We ran r²SCAN on MnRhSi [P-62m, #189] and found that its V/N is 13.8 Å³ per atom.
When NaLiS [P4/nmm, #129] is calculated with r²SCAN+rVV10, the crystallographic density Dx is 1.99 g/cm^3, the decomposition energy ΔEd (compound minus competing phases) is -16 meV/atom and the cohesive energy per atom is 3.35 eV atom⁻¹.
We ran r²SCAN on ErPd2In [Fm-3m, #225] and found that its formation energy per atom is -0.91 eV atom⁻¹.
When PbCrO3 [Fd-3m, #227] is calculated with r²SCAN, the crystallographic density Dx is 8.21 g/cm^3, the decomposition energy ΔEd (compound minus competing phases) is 170 meV/atom, the cohesive energy per atom is 4.66 eV atom⁻¹ and the D(EF) is 0.52 per eV per atom.
We ran r²SCAN on Ag2ReF6 [P-31m, #162] (remark: the magnetic order is undecided) and found that its net spin moment is 0.00 μB per atom.
When SrCuF5 [C2/c, #15] is calculated with r²SCAN, the crystallographic density Dx is 3.83 g/cm^3, the decomposition energy ΔEd (compound minus competing phases) is 12 meV/atom and the cohesive energy per atom is 4.20 eV atom⁻¹.
We ran GGA-PBE on Gd3Mg2Au5 [R-3m] and found that its formation energy per atom is -0.77 eV atom⁻¹.
We ran r²SCAN on Li2PtH2 [Immm, #71] and found that its formation energy per atom is -0.55 eV atom⁻¹.
When Ca3InAs3 [Pnma, #62] (start: r²SCAN) is calculated with GW (G0W0@r²SCAN), the computed band gap Eg is 1.62 eV.
We ran GGA-PBE on Sc4Zr3O12 [R3, #146] and found that its compression modulus is 181 GPa.
When Li2Ag2SiSe4 [Pban, #50] is calculated with r²SCAN, the net spin moment is 0.00 μB per atom.
When EuZrN2 [Fd-3m, #227] is calculated with r²SCAN, the compression modulus is 180 GPa.
We ran an optimally tuned hybrid (PBE-based) on LuBiTa2O8 [P2, #3] and found that its tuned fraction of short-range exact exchange is 22.8 % and its spread of the Wannier function used for tuning is 1.08 Å².
When MnS3 [C2/m] is calculated with GGA-PBE, the crystallographic density Dx is 3.63 g/cm^3, the decomposition energy ΔEd (compound minus competing phases) is 171 meV/atom, the cohesive energy per atom is 3.53 eV atom⁻¹ and the D(EF) is 0.33 per eV per atom.
When Ba2HfSnO6 [Fm-3m] is calculated with r²SCAN, the computed smallest valence-to-conduction band separation at the same k-point is 4.85 eV.
We ran r²SCAN+rVV10 on RbGeBr3 [R3m, #160] and found that its net spin moment is 0.00 μB per atom.
We ran GGA-PBE on KSbF6 [Fm-3m, #225] and found that its V/N is 24.4 Å³ per atom.
When Ta2WOs [F-43m, #216] is calculated with GGA-PBE, the formation energy per atom is -0.11 eV atom⁻¹.
When CCl4 [I-42m] is calculated with r²SCAN+rVV10, the V/N is 24.4 Å³ per atom.
We ran HSE on cinnabar HgTe and found that its computed smallest valence-to-conduction band separation at the same k-point is 1.19 eV. As measured, HgTe (F-43m) has a band gap of 0.0 eV (300 K).
When ZrNbN3 [R3c, #161] is calculated with r²SCAN, the net spin moment is 0.00 μB per atom.
We ran GGA-PBE on TaCoNi [Imma, #74] and found that its formation energy per atom is -0.24 eV atom⁻¹.
We ran r²SCAN on Cu7S8 [R-3m, #166] and found that its crystallographic density Dx is 4.59 g/cm^3, its decomposition energy ΔEd (compound minus competing phases) is 14 meV/atom, its cohesive energy per atom is 3.64 eV atom⁻¹ and its D(EF) is 0.32 per eV per atom.
When Rb2Nb3Tc3Te6 [Pm] is calculated with r²SCAN, the formation energy per atom is -0.72 eV atom⁻¹.
When Ba2CeTaO6 [C2/m, #12] is calculated with r²SCAN, the computed smallest valence-to-conduction band separation at the same k-point is 0.42 eV.
We ran r²SCAN+rVV10 on SnO2 [Pnma, #62] and found that its net spin moment is 0.00 μB per atom.
When WTe2 [Pnnm, #58] is calculated with r²SCAN+rVV10, the formation energy per atom is 0.14 eV atom⁻¹. Experimentally, WTe2 (Pmn21) has a formation enthalpy of -38 kJ/mol, or -0.131 eV/atom (single crystal, 298.15 K, fluorine combustion calorimetry).
When CuMnTeO6 [Pnn2, #34] is calculated with r²SCAN+U, the crystallographic density Dx is 5.77 g/cm^3 and the decomposition energy ΔEd (compound minus competing phases) is 24 meV/atom.
We ran GGA-PBE on La4O5Se [P-3m1] and found that its crystallographic density Dx is 6.35 g/cm^3, its decomposition energy ΔEd (compound minus competing phases) is 21 meV/atom and its cohesive energy per atom is 6.75 eV atom⁻¹.
When FeCo2Be [Fm-3m, #225] is calculated with GGA-PBEsol, the formation energy per atom is -0.16 eV atom⁻¹.
When TiVF6 [P21/c] is calculated with r²SCAN+U fit to orders, Monte Carlo, the Curie point from a fit to magnetic orderings is 62 K.
We ran r²SCAN on Lu3NS3 [P63/m] and found that its crystallographic density Dx is 6.85 g/cm^3, its decomposition energy ΔEd (compound minus competing phases) is 127 meV/atom and its cohesive energy per atom is 5.90 eV atom⁻¹.